Formula & Space group & Theory & Shifted charge neutrality level (CNL) above the VBM [eV] \\
\hline
trigonal Cd2TeF2 & P-3m1 & derived from HSE06 and from an estimate of the branch point (r²SCAN+rVV10) & 0.41 \\
tetragonal In2Cd8Tl3Te5F11 & P-4m2 & derived from HSE06 and from an estimate of the branch point (r²SCAN+rVV10) & 0.24 \\
rhombohedral In3ClF2 & R3 & derived from HSE06 and from an estimate of the branch point (r²SCAN+rVV10) & 0.24 \\